Calculated properties

GGA-PBEsol gives FeCo4Pt5 [Pmmm] an electronic density of states near the Fermi level (within about 0.4 eV) of 1.126 states/eV per atom, a spin polarisation of the electronic states near the Fermi level of -51.00 % and a highest spin moment of any atom of 2.881 Bohr magnetons.

r²SCAN predicts that Hf3AuCu2Zn3 [P31m] has an electronic density of states near the Fermi level (within about 0.4 eV) of 0.534 states/eV per atom.

r²SCAN predicts that P substituting for S (site 3 of 3) in Sc8Se3S4 [C2/m] (1 in 8) has an electronic density of states near the Fermi level (within about 0.4 eV) of 0.497 states/eV per atom.

GGA-PBEsol gives Se at the Te position (site 1 of 3) in a sheet of Ta2Te3 (tantalum telluride) (on 1 of 18 sublattice sites) an electronic density of states near the Fermi level (within about 0.4 eV) of 0.372 states/eV per atom.

vdW-DF-cx predicts that Sc at the Hf position in hafnium ditelluride [P6_3mc] (on 1 of 8 sublattice sites) has an electronic density of states near the Fermi level (within about 0.4 eV) of 0.229 states/eV per atom.

r²SCAN gives Sr at the Mo position in D019 MoIr3 (on 1 of 6 sublattice sites) an electronic density of states near the Fermi level (within about 0.4 eV) of 0.524 states/eV per atom.

GGA-PBEsol gives neutral Ga on the Pt site (next to 3 Ca, 2 Ga and 4 Sn) in intermetallic Ca2Pt2GaSn3 [Cm] (simulation box of 32 atoms) an electronic density of states near the Fermi level (within about 0.4 eV) of 0.326 states/eV per atom.

HSE gives a neutral Pt vacancy (site 1 of 3) in Y2RhPt5 [Pbam] (32-atom cell) an electronic density of states near the Fermi level (within about 0.4 eV) of 0.589 states/eV per atom.